Mg8Hg7ZnO16 (C2/m); B3LYP; theoretical band-gap energy (incl. SOC): 3.69 eV; density ρ: 7.29 g/cm^3; ΔE vs. competing phases: 46 meV atom⁻¹
Cu8Ga7SbO16 (C2/m); r2SCANh; theoretical band-gap energy (incl. SOC): 2.22 eV; density ρ: 6.27 g/cm^3; ΔE vs. competing phases: 90 meV atom⁻¹
YAg16Al7B8O32 (I-4); HSE06; theoretical band-gap energy (incl. SOC): 1.86 eV; density ρ: 6.05 g/cm^3; ΔE vs. competing phases: 100 meV atom⁻¹
Cd24ZnBe7O32 (Cm); HSE06; theoretical band-gap energy (incl. SOC): 1.77 eV; density ρ: 6.47 g/cm^3; ΔE vs. competing phases: 72 meV atom⁻¹
Mg8Hg8Zn16SeS31 (Cm); r2SCANh; theoretical band-gap energy (incl. SOC): 2.64 eV; density ρ: 4.66 g/cm^3; ΔE vs. competing phases: 34 meV atom⁻¹
PbBe15Se8S8 (Fmm2); r2SCANh; theoretical band-gap energy (incl. SOC): 1.88 eV; density ρ: 3.82 g/cm^3; ΔE vs. competing phases: 112 meV atom⁻¹
BiIn24As7O56 (C2); HSE06; theoretical band-gap energy (incl. SOC): 2.32 eV
PrY3In4(AsO4)8 (I-42m); B3LYP (remark: 4f levels left out); theoretical band-gap energy (incl. SOC): 4.40 eV
Mg3Zn12SnTe16 (I-4m2); HSEsol; theoretical band-gap energy (incl. SOC): 0.70 eV; density ρ: 5.26 g/cm^3; ΔE vs. competing phases: 52 meV atom⁻¹
Sr8Ta15AsO48 (P1); r2SCANh; theoretical band-gap energy (incl. SOC): 4.59 eV; density ρ: 7.58 g/cm^3; ΔE vs. competing phases: 13 meV atom⁻¹
SrBe8Cd7Si16As32 (I-4); r2SCANh; theoretical band-gap energy (incl. SOC): 1.74 eV; density ρ: 4.57 g/cm^3; ΔE vs. competing phases: 83 meV atom⁻¹
Sc12Al11AsN24 (Pm); HSE06; theoretical band-gap energy (incl. SOC): 2.50 eV; density ρ: 3.56 g/cm^3; ΔE vs. competing phases: 238 meV atom⁻¹
Cu8TlAl27As18Se18 (P-4m2); r2SCANh; theoretical band-gap energy (incl. SOC): 1.42 eV; density ρ: 4.29 g/cm^3; ΔE vs. competing phases: 40 meV atom⁻¹
Al48TiGe11O96 (C2/m); HSE06; theoretical band-gap energy (incl. SOC): 4.67 eV
Hg16Cd16O31Se (Cm); r2SCANh; theoretical band-gap energy (incl. SOC): 1.66 eV; density ρ: 8.83 g/cm^3; ΔE vs. competing phases: 34 meV atom⁻¹
In32TeSe32S15 (Imm2); HSEsol; theoretical band-gap energy (incl. SOC): 2.17 eV; density ρ: 4.27 g/cm^3; ΔE vs. competing phases: 49 meV atom⁻¹
Sc11InAl12N24 (Pm); HSE06; theoretical band-gap energy (incl. SOC): 4.24 eV; density ρ: 3.60 g/cm^3; ΔE vs. competing phases: 189 meV atom⁻¹
InSiS3 (P-31m), temperature: 300, carriers: electrons, doping: 19; r2SCAN's bands with HSE06+D3's correction to the gap (with spin-orbit coupling); theoretical band-gap energy (incl. SOC): 2.15 eV
LiAg15Al16Se8S24 (P1); r2SCANh; theoretical band-gap energy (incl. SOC): 3.01 eV; density ρ: 4.10 g/cm^3; ΔE vs. competing phases: 4 meV atom⁻¹
Sr16Y7InTa8O48 (I4/m); HSE06; theoretical band-gap energy (incl. SOC): 5.43 eV
Rb24CaCd7I40 (I-4m2); HSEsol; theoretical band-gap energy (incl. SOC): 3.46 eV; density ρ: 4.19 g/cm^3; ΔE vs. competing phases: 27 meV atom⁻¹
LaSc15In32O72 (P3); HSE06; theoretical band-gap energy (incl. SOC): 3.92 eV
PbZn16Ti7O32 (C2/m); r2SCANh; theoretical band-gap energy (incl. SOC): 2.93 eV; density ρ: 5.72 g/cm^3; ΔE vs. competing phases: 35 meV atom⁻¹
Bi8Cd16NbSb7O48 (R3); r2SCANh; theoretical band-gap energy (incl. SOC): 3.02 eV; density ρ: 7.85 g/cm^3; ΔE vs. competing phases: 34 meV atom⁻¹
Hf15SiO32 (P1); HSE06; theoretical band-gap energy (incl. SOC): 5.80 eV
Ca8HfTi7O24 (I4/m); HSE06; theoretical band-gap energy (incl. SOC): 3.98 eV; density ρ: 4.45 g/cm^3; ΔE vs. competing phases: 30 meV atom⁻¹
InGa17O18(AsO4)6 (P1); r2SCANh; theoretical band-gap energy (incl. SOC): 4.35 eV; density ρ: 5.26 g/cm^3; ΔE vs. competing phases: 23 meV atom⁻¹
GeSi26C27 (F-43m); r2SCANh; theoretical band-gap energy (incl. SOC): 2.29 eV; density ρ: 3.35 g/cm^3; ΔE vs. competing phases: 15 meV atom⁻¹
SrCd15Be8O24 (P1); r2SCANh; theoretical band-gap energy (incl. SOC): 2.08 eV; density ρ: 6.38 g/cm^3; ΔE vs. competing phases: 90 meV atom⁻¹
Zn8Ge4Si4AsP15 (P1); r2SCANh; theoretical band-gap energy (incl. SOC): 1.88 eV; density ρ: 3.90 g/cm^3; ΔE vs. competing phases: 4 meV atom⁻¹
Mg15ZnSn16As16P16 (C2); HSEsol; theoretical band-gap energy (incl. SOC): 1.63 eV; density ρ: 4.09 g/cm^3; ΔE vs. competing phases: 12 meV atom⁻¹
B8 magnesium telluride, temperature: 300, carriers: electrons, doping: 19; r2SCAN's bands with HSE06's correction to the gap (with spin-orbit coupling); theoretical band-gap energy (incl. SOC): 1.26 eV; vs measured: MgTe (phase not stated): band gap 3.5 eV (approximate value)